Calculated properties

Crystal; Space group; Functional; Result
Ca3NTe; Pm-3m; r2SCAN; "CIELAB lightness 38; a* 2; color parameter b* -23; CIELAB chroma C* 23"
cesium perbromate; I4₁/amd, tetragonal; r2SCAN shifted to the HSE06 gap; "refractive index extrapolated to infinite wavelength 1.63; optical permittivity ε_opt 2.65; real part of the complex refractive index at 589 nm 1.64; long-wavelength birefringence 0.009; birefringence value (Δn) at λ = 589 nm 0.009; Abbe number 53"
Th₂RuCl₂; R3̄m, rhombohedral; r2SCAN+rVV10; DOS at E_F with SOC 0.21 per eV per atom
YAgZn₁₇; R3m, rhombohedral; r2SCAN; "avg. Bader vol. (Y) 16.0 Å3; avg. Bader vol. (Ag) 20.9 Å3; avg. Bader vol. (Zn) 15.1 Å3"
Ti6CrGa2; P-62m; r2SCAN; "magnitude of C_Q(Ga) 41.4 MHz; maximum gallium nuclear quadrupole resonance (NQR) frequency 20.7 MHz"
bismuth orthoborate; P2₁/c, monoclinic; r2SCAN; "Pugh ratio (K/G) 1.88; longitudinal speed of sound 3.97 km/s; shear sound velocity 2.22 km/s; average elastic wave velocity v_m 2.47 km/s; Debye temperature 311 K; minimal lattice thermal conductivity (k_min) 0.84 W m⁻¹ K⁻¹"
CuHgSBr; Pmma, orthorhombic; HSE06; computed band-gap energy 1.90 eV
Hf₆SiBi₂; P6̄2m, hexagonal; r2SCAN; "ε_1 at 633 nm 9.7; Im(ε) at 633 nm 29"